Computed values

[r2SCAN meta-GGA] HoPdSn [Pnma]: bulk elastic modulus = 103 GPa
[r2SCAN+rVV10] Cu2ZnSnTeSe3 [P1, triclinic]: magnetic moment per atom = 0.00 Bohr magnetons per atom
[r2SCAN+rVV10] BeSnP2 [I-42d, tetragonal]: formation enthalpy = -0.30 eV per atom
[r2SCAN+U] Sr2MnTiO5 [Ima2, orthorhombic]: bulk elastic modulus = 120 GPa